* W2MoS4Te2, neutral Mo-on-Te antisite defect (next to 1 Mo and 2 W) in a sheet, supercell of 27 atoms: GW (G0W0@r²SCAN) calculated widest DOS gap near the Fermi level EF 1.236 eV, calculated E_LUMO − E_HOMO 1.236 eV
* Ta7Nb [I4/mmm], Zr substituting for Ta (site 1 of 3), 7.14% Zr: r²SCAN a 4.693 Å, c 13.30 Å, average distance from the impurity site to the 8 nearest atoms 2.921 Å, atomic volume change ΔΩ/Ω0 1.501 %
* Ga2S2Te [R-3m, rhombohedral]: rVV10 average DOS within approximately ±0.2 eV of the Fermi level 0.278 states/eV per atom, elastic stiffness coefficient c11 98.56 GPa, elastic stiffness coefficient c12 49.25 GPa, elastic stiffness coefficient c13 20.07 GPa, elastic stiffness coefficient c33 42.24 GPa, elastic stiffness coefficient c44 0.23 GPa
* Fe4Co4Ni5 [I4/m]: PBEsol elastic stiffness coefficient c13 186.6 GPa, elastic stiffness coefficient c33 293.4 GPa, elastic stiffness coefficient c44 143.2 GPa, maximum spin magnetic moment on a single atom 2.671 μB, Hill-averaged Poisson ratio 0.308, longitudinal wave speed cL in a polycrystal 6.263 km s⁻¹
* Cs4KRb3Hg4Te4 [P222, orthorhombic]: HSE06 E_f -0.83 eV/atom
* ordered CdSe0.125Te0.875 [Pmm2, orthorhombic]: SevenNet-0 (machine-learned potential) E_f -0.50 eV/atom
* CaIr2Sn2 [P4/nmm, tetragonal], (110) surface, 8.7 Å thick: HSE06 (remark: doubtful: it includes the strain energy of another functional's geometry) surface energy 1.15 J/m^2
* BaMgPt2Zn [I-4m2, tetragonal]: r²SCAN a 4.316 Å, c 11.61 Å